When Ba-doped polar orthorhombic ZrO2 (Pca2₁) with Ba on 3.12% of cation sites and charge-compensating vacancies on 1.56% of O sites (film orientation (001), biaxial strain -2%, one Zr31BaO63 SQS, switching path: uniform, via Pbcm, oxygen through the cation planes) is calculated with HSE06 on r2SCAN+rVV10 geometries (remark: not checked against measurements), the ferroelectric switching barrier is 135.0 meV per formula unit.
We ran r2SCAN + Landauer transport on the (115)/[1-10] STGB in C11b MoSi2 (remark: this method missed its lab check on pure metals' clean boundaries; sensitive to the cell, as the crystal has few channels; may not be converged) and found that its RA product is 9.37 fΩ m², its average probability of electron reflection is 56.1 % and its Landauer conductance per unit cross-sectional area is 0.05987 ×10¹⁵ S/m².
We ran PBE0-D3(BJ) on the gas-phase reaction Ta(NEt)(OtBu)3 → Ta(NEt)(OtBu)2 + OtBu and found that its length of the Ta-O bond to the dissociating ligand before dissociation is 1.895 Å, its cumulative Wiberg-Mayer bond order of the leaving ligand to the remaining fragment is 0.94, its compliance-based force constant of the bond that breaks is 393 N/m, its Bader charge of the leaving ligand in the reactant is -0.61 e and its ΔE_elec for dissociation into unrelaxed fragments is 507 kJ mol⁻¹.
When an In atom (bonded to 5 O; 3.01 Å from the defect) at interstitial H (charge +1; as a hydroxyl; nearest metals Zn at 2.5 Å, In at 2.6 Å, Ga at 2.6 Å, In at 2.7 Å and In at 3.0 Å) in amorphous multicomponent oxide with In, Ga and Zn cations in a mole ratio of 4:1:1 is calculated with r2SCAN (remark: such values missed their lab check, which had only other elements; a learned potential made the glass), the ¹¹⁵In quadrupole coupling C_Q (eQV_zz/h) is -288 MHz and the asymmetry ηQ of the quadrupole coupling tensor is 0.79.
We ran r2SCAN on interstitial H next to interstitial O in beta-Si3N4 (space group P63/m) (charge +1, C1 symmetry, atom: the defect's O, with 1 H and 1 N as neighbours) and found that its H-O-N angle is 104 °.
When monoclinic (P21/c) HfO2 with Sc on 6.25% of the cation sites and F on 3.12% of the anion sites (stress-free, one quasi-random Hf30Sc2O62F2 cell) is calculated with r2SCAN+rVV10, the average Born effective charge of Sc is 3.93 e, the average Born effective charge of Hf is 5.11 e, the average Born effective charge of O is -2.55 e and the average Born effective charge of F is -1.51 e.
When the etch step CCl4(g) → CCl2 (on 2 Ni) + 2 Cl (each on 1 Si), where the CCl2 is held only through its Cl, with no bond from its C to the surface (CCl4 breaking its C-Cl bond) on NiSi(010) surface without adsorbates (Pnma indexing, shortest axis b) (1.13 nm² slab cell) is calculated with r2SCAN+rVV10 (remark: not checked against measurements; the surface is metastable, as it has a lower form), the adsorption energy before reaction (negative if bound) is -0.76 eV.
We ran harmonic transition-state theory on rev-vdW-DF2 on the reaction CH2CCH2* → CH2CCH* + H* on Al-terminated RuAl(100) (remark: this method missed its lab check on barriers) and found that its log10 of the forward rate constant in s⁻¹ at 200 °C is 0.3, its log10 of the forward rate constant in s⁻¹ at 300 °C is 2.5, its log10 of the forward rate constant in s⁻¹ at 400 °C is 4.1, its 300 °C reverse rate constant per site at unit coverages, log10(k/s⁻¹) is 4.5 and its log10 of the reaction probability per incident gas molecule at 300 °C is -0.2.
We ran harmonic transition-state theory on r2SCAN+rVV10//rev-vdW-DF2 on the reaction Nb(Cp)* + H* → Nb* + CpH* on Si-terminated NbSi2(10-12) (remark: the same calculation in rev-vdW-DF2 missed its lab check on barriers; the surface itself rearranges; the saddle has no imaginary mode on a rigid slab; the saddle is only one stage's, and another may be higher; the barrier may be too low, as DFT didn't follow the whole path; DFT didn't follow the whole path) and found that its 300 °C reverse rate constant per site at unit coverages, log10(k/s⁻¹) is -5.2.
When CH3C(ads) on IrAl(110), mixed Al–Ir termination (slab cell with a surface area of 1.02 nm²) is calculated with rev-vdW-DF2 (remark: not checked against measurements; lies above a mixture of thinner and denser layers in rev-vdW-DF2), the average formation energy per adsorbed species at 8.8 per square nanometre, relative to CH4 and H2 in the gas phase is 2.44 eV.
When a Ga atom (bonded to 4 O; 2.64 Å from the defect) at an O vacancy (charge +2; the missing O was bonded to 2 In and 1 Ga; nearest metals In at 2.4 Å, Ga at 2.6 Å, Ga at 2.8 Å, In at 3.0 Å and Ga at 3.2 Å) in amorphous multicomponent oxide with In, Ga and Zn cations in a mole ratio of 1:2:1 is calculated with LAK on r2SCAN geometries (remark: such values missed their lab check; a learned potential made the glass), the ⁷¹Ga C_Q is 20.6 MHz.
When MoOCl4 adsorbed on pristine Ir(111) (in-plane cell area 1.02 nm²) is calculated with optB88-vdW//r2SCAN+rVV10 (remark: not checked against measurements; a lower, reacted state exists; the adsorbed molecule has a nearly broken bond), the molecular adsorption energy, E(surface + molecule) − E(surface) − E(molecule) is -2.71 eV.
We ran LAK on Ir3Ge7 (iridium germanide) (space group #229) (crystal structure from r2SCAN) (remark: its Fermi surface is small, so slight doping could change this greatly) and found that its ballistic-limit conductance per cross-sectional area, current crossing the (001) plane is 0.0278 ×10¹⁵ S/m², its ballistic-limit conductance per cross-sectional area, current crossing the (110) plane is 0.0272 ×10¹⁵ S/m² and its ballistic-limit conductance per cross-sectional area, current crossing the (111) plane is 0.0272 ×10¹⁵ S/m².
We ran HSE06 on a pair made of germanium at the silicon position and carbon at the silicon position in low quartz (SiO2) (charge -1, spin 1/2, about C1 symmetry, nucleus: C with 4 O at 1.32 to 1.42 Å, part of the defect, 2.9 Å from the atom with the most spin) (remark: this charge is never the stable one) and found that its isotropic ¹³C hyperfine coupling constant is -7.62 MHz, its b(¹³C) (where A∥ = a + 2b) is 1.44 MHz, its net spin within the atom's Voronoi cell is 0.004 electrons and its l = 0 projected spin population in the atom's PAW sphere is -0.001 electrons.
When atomic N adsorbed on bare cubic TaN(100), distorted (coverage of 0.65 nm⁻²) is calculated with RPBE (remark: the same calculation in r2SCAN+rVV10 missed its lab check; the thin slab distorts; the surface is metastable, as it has a lower form; a bond of the surface opens), the adsorption energy, negative when adsorption is favourable is -4.96 eV and the adsorption energy with respect to 1/2 N2(g) is 0.11 eV.
When the band of the antisymmetric C-H stretch of CH3 bonded to O (2 modes per cell) at the reacting site before the step OMe* + H* → MeOH (earlier: MeOH dissociates at a bond to H) on pristine Ru(0001) (1.0 nm² per periodic cell) is calculated with r2SCAN+rVV10 (remark: such values missed their lab check in r2SCAN+rVV10), the harmonic band position averaged over modes with intensities as weights is 3094 cm^-1, the anharmonic frequency (Morse estimate) is 2963 cm^-1 and the harmonic band position after H → D exchange is 2297 cm^-1.
When the fluorine interstitial in Ta3N5 (tantalum nitride) (space group #63) is calculated with r2SCAN, the QTAIM charge of the F atom with the defect in the -1 charge state is -0.77 e.
When an isolated [110] nanowire with a diameter of 1.09 nm, made of Nb (space group #229) (temperature 300 K, axial current flow, 24 atoms in the 1D unit cell) is calculated with RPBE on rescaled r2SCAN geometries (remark: not checked against measurements; functionals differ widely on its moments; the k-mesh may miscount a channel), the ballistic conductance Gb is 10.9 G₀, the ballistic conductance normalised to cross-sectional area is 0.895 ×10¹⁵ S/m², the ratio of ballistic conductance per cross-sectional area to that of the bulk is 0.488 and the ratio of electrical conductivity to that of the bulk for a common constant relaxation time is 0.312.
We ran LC-ωPBE-D3(BJ)/SMD//B3LYP-D4 with no outer waters on the aqueous complexation of [Mn(NH3)(H2O)6]²⁺ by NH3 yielding [Mn(NH3)2(H2O)4]²⁺ + 2 H2O (remark: the same calculation in ωB97M-V/SMD missed its lab check; the method's mean absolute error on like measurements is 8.8 log units) and found that its log10 of the stability constant at 25 °C is 9.5.
We ran LDA on Mg/Nb co-substituted wurtzite GaN with cation-site fractions of 25% Mg and 12.5% Nb (zero pressure, one Ga30Mg12Nb6N48 SQS) (remark: not checked against measurements) and found that its low-frequency dielectric constant for E ⊥ c, clamped cell is 11.17 and its c-axis static dielectric constant, strain-clamped is 13.31.
We ran r2SCAN+rVV10 on the reaction B-C + NH3 → B-NH2 + H-C of one molecule with one B-C bond in SiBCN (amorphous, 8 at% H, model formula Si28B24N54C8H10) (one 1.72 Å bond chosen for a low-energy saddle point, first shell 1 N + 2 C around the attacked B and 4 B around the leaving C, whose remaining bonds make angles of 87°, 109° and 119° with that bond) (remark: barely checked against measurements; the glass is a bond-switching model; this glass's gap and easiest reactions may be those of defects; probably about 0.2 eV too low, to judge by coupled cluster on molecules) and found that its reaction barrier measured from the free molecule and the empty glass is -0.25 eV and its energy barrier relative to the most stable pre-reaction complex at the bond is 1.07 eV.
When an MFM capacitor at V = 0 (film: Pca21 ZrO2 (001), both electrodes: Rh (111)) (8-cation-layer monodomain film, abrupt interfaces, face-centered cubic rhodium strained to match, cubic fluorite as the polarization reference) is calculated with RPBE on r2SCAN+rVV10 geometries (remark: the same calculation in HSE06 missed its lab check), the electron injection barrier at the electrode from which the polarization points away is 1.81 eV, the electron barrier Φe at the interface with positive bound polarization charge is 2.16 eV, the hole Schottky barrier height with polarization pointing away from the interface is 2.14 eV and the hole injection barrier at the electrode to which the polarization points is 1.79 eV.
When an O atom (of a hydroxyl; neighbours Ga at 1.88 Å (which has 3 O), In at 2.21 Å (6 O); H at 0.964 Å; 0.96 Å from the defect) at an O vacancy holding two H (charge +2; as one H on metal and a hydroxyl; the missing O was bonded to 1 In, 1 Ga and 1 Zn; nearest metals Ga at 1.8 Å, In at 2.1 Å, Zn at 2.6 Å, Ga at 3.1 Å and Zn at 3.8 Å) in underdense amorphous InGaZnO4 of density 4.75 g/cm³ is calculated with HSE06 on r2SCAN geometries (remark: such values missed their lab check; a learned potential made the glass; the sign means little, as η is near 1), the ¹⁷O QCC (C_Q) is 7.60 MHz and the asymmetry ηQ of the quadrupole coupling tensor is 0.88.
We ran ωB97M-V//ωB97X-D3(BJ) on the IrOCl2 + Cl⁺ + 2e⁻ channel in the electron ionization of gas-phase IrOCl3 (remark: not checked against measurements) and found that its thermochemical onset at 0 K is 14.99 eV.